DFT (PBEsol) predicts that the band of the Si-O stretch of O bonded to Hf and Si (mixed with the Hf-O stretch of O bonded to Hf and Si; one mode per cell) at the reacting site before the step Hf-O-H* + Hf(NMe2)4 → Hf-O-Hf(NMe2)3* + HNMe2 (earlier: HfCl4 binds at O-H and loses Cl as HCl, then H2O replaces the grafted group's Cl with OH, releasing HCl (three times)) on α-cristobalite SiO₂(101) slab bearing 4.9 single silanols (≡Si-OH) per square nanometer of surface (1.6 nm² cell) (remark: such values missed their lab check in r2SCAN+rVV10) has a vibrational frequency in the harmonic approximation of 1036 cm⁻¹.